Simulation summary

* HfZrTi$_2$Si$_4$ [Pm], +1.2% biaxial strain in the (001) plane: PW91 D(E) averaged from about 0.2 eV below to about 0.2 eV above E$_F$ 0.284 states/eV per atom